{"formula": "Na₃H₆TaO₇", "sg": "R3, #146", "xc": "PBE", "calculated electronic band gap [eV]": 4.34}